## Zn4P2BrCl (I-42m)
DFT (r2SCAN) results
bulk modulus B_0: 51 GPa

## potassium tantalum oxide KTa3O8 (No. 63)
r2SCAN+rVV10 results
bulk modulus B_0: 74 GPa

## LaSiTe3 (R-3)
DFT (r2SCAN) results
bulk modulus B_0: 14 GPa

## tantalum sulfide Ta3S (No. 129)
r2SCAN+rVV10 results
bulk modulus B_0: 108 GPa

## copper beryllium gallium telluride Cu3Be2Ga3Te8 (No. 81)
r2SCAN+rVV10 results
bulk modulus B_0: 59 GPa

## Hf3Ti3BBi2 (P-62m)
DFT (r2SCAN) results
bulk modulus B_0: 121 GPa

## manganese iron chromium oxide MnFeCrO4 (No. 74)
r2SCAN+U results
bulk modulus B_0: 180 GPa

## Mg-Ni-Al compound Mg3Ni2Al (No. 227)
DFT (r2SCAN) results
bulk modulus B_0: 85 GPa

## As4S5 (P21/m)
r2SCAN+rVV10 results
bulk modulus B_0: 14 GPa

## Ir-Sn compound IrSn2 (No. 225)
DFT (r2SCAN) results
bulk modulus B_0: 130 GPa

## Zn3In2GaAs3Te3 (No. 25)
r2SCAN+rVV10 results
bulk modulus B_0: 58 GPa

## NaGaGeO4 (No. 33)
DFT (r2SCAN) results
bulk modulus B_0: 49 GPa

## cesium hafnium oxide Cs2Hf7O15 (No. 12)
DFT (r2SCAN) results
bulk modulus B_0: 43 GPa

## Hf6Ge7Se7 (I4/mmm)
DFT (r2SCAN) results
bulk modulus B_0: 95 GPa

## MgPd2Sb (Fm-3m)
r2SCAN+rVV10 results
bulk modulus B_0: 124 GPa

## Li2Ca2MgSn2Te6 (No. 166)
DFT (r2SCAN) results
bulk modulus B_0: 40 GPa

## tenorite (CuO)
r2SCAN+U+rVV10 results
bulk modulus B_0: 118 GPa

## scandium carbide Sc3C2 (No. 70)
DFT-PBEsol results
bulk modulus B_0: 105 GPa

## AlRhF6 (R32)
DFT (r2SCAN) results
bulk modulus B_0: 60 GPa

## lead manganese oxide Pb2Mn3O8 (No. 166)
r2SCAN+U+rVV10 results
bulk modulus B_0: 62 GPa

## CsPr5Ru9Ir3Si10Bi2 (No. 25)
DFT (r2SCAN) results
bulk modulus B_0: 93 GPa

## Zn2Ge3Ta2O13 (P-1)
DFT (r2SCAN) results
bulk modulus B_0: 190 GPa

## SnMoAs22Te12Se24 (No. 1)
r2SCAN+rVV10 results
bulk modulus B_0: 27 GPa

## cesium titanium tantalum sulfide CsTiTa2S6 (No. 189)
DFT (r2SCAN) results
bulk modulus B_0: 39 GPa